Calculated properties

We ran r2SCAN on Ba$_2$SiF$_8$ (space group C2/m, #12) and found that its avg. NN distance at the Ba site (8 neighbors) is 2.690 Å.